Calculated properties

Formula & Case & Functional & Remark & Segregation energy from its most stable site in bulk W (negative if bound) (most stable site) [eV] \\
\hline
B-decorated Σ17 [001](530) symmetric tilt GB of bcc-W & 1.14 solute atoms/nm² & PBEsol & the same calculation in r2SCAN missed its lab check & -3.86 \\